First-principles data

Sr8PdBi5 (space group I-4) by r2SCAN+rVV10 → states at Fermi level with spin-orbit coupling 0.45 per eV per atom
HfBe (space group Cmcm, No. 63) by r2SCAN meta-GGA → states at Fermi level with spin-orbit coupling 0.87 per eV per atom, cohesive energy with spin-orbit coupling 5.02 eV/atom
W₂Zn₉Ga₃ (space group P3̄m1, No. 164) by r2SCAN meta-GGA → states at Fermi level with spin-orbit coupling 0.23 per eV per atom
Y8Sn5Ge (space group I-4) by r2SCAN meta-GGA → states at Fermi level with spin-orbit coupling 0.10 per eV per atom
Ta₆V₃Ni₃C₂ (space group Imm2, No. 44) by r2SCAN meta-GGA → states at Fermi level with spin-orbit coupling 0.72 per eV per atom, cohesive energy with spin-orbit coupling 6.72 eV/atom
La2CuBi4 (space group P-4m2) by r2SCAN+rVV10 → states at Fermi level with spin-orbit coupling 0.44 per eV per atom
BaNiIrZn (space group R3m) by r2SCAN meta-GGA → states at Fermi level with spin-orbit coupling 0.62 per eV per atom
CrPdPt₂ (space group P4/mmm, No. 123) by r2SCAN meta-GGA → states at Fermi level with spin-orbit coupling 0.63 per eV per atom